Within r2SCAN meta-GGA, Ru$_2$SrSb$_2$ (No. 139) (remark: metallic, and in good metals electrons carry most of the heat) is found to have a bulk/shear modulus ratio of 1.83, a longitudinal wave velocity of 4.38 km/s, a transverse sound velocity of 2.46 km/s, an average sound velocity of 2.74 km/s, a θ$_D$ of 288 K and a glass limit of κ$_{lat}$ of 0.65 W/m·K.

Within r2SCAN meta-GGA, ZrVFe4 (F-43m) is found to have an average Bader volume per Zr atom of 13.8 Å3, an average Bader volume per V atom of 12.6 Å3 and an average Bader volume per Fe atom of 14.2 Å3.

Within r2SCAN meta-GGA, IrRhNi$_6$ (No. 187) is found to have a compression modulus of 238 GPa.

Ga$_5$PdRu$_4$ (No. 123) was studied in r2SCAN meta-GGA, where its average Bader volume per Ru atom equals 16.2 Å3, its average Bader volume per Pd atom equals 16.7 Å3 and its average Bader volume per Ga atom equals 11.0 Å3.